DFT results

Formula & Space group & Functional & Result \\
\hline
Ni2Pt6Ge & C2/m & r2SCAN meta-GGA & Ni spin moment magnitude (with SOC) 0.92 Bohr magnetons; Pt spin moment magnitude (with SOC) 0.12 Bohr magnetons; net μ$_{spin}$ (SOC) 2.41 μB per formula unit \\
tetragonal protactinium plutonium oxide PaPuO$_{4}$ & I4$_{1}$/amd & r2SCAN+U & Pu spin moment magnitude (with SOC) 4.18 Bohr magnetons; net μ$_{spin}$ (SOC) 4.82 μB per formula unit \\
MnPd7Sb2Te2 & I4/mmm & r2SCAN meta-GGA & Mn spin moment magnitude (with SOC) 4.21 Bohr magnetons; net μ$_{spin}$ (SOC) 4.41 μB per formula unit \\
USnO & P4/nmm & r2SCAN meta-GGA & U spin moment magnitude (with SOC) 1.97 Bohr magnetons; net μ$_{spin}$ (SOC) 2.57 μB per formula unit \\